DFT results

| Compound | Space group | Functional | Magnetic moment [μB per atom] |
|---|---|---|---|
| MgHfBi | I4/mmm | r²SCAN | 0.00 |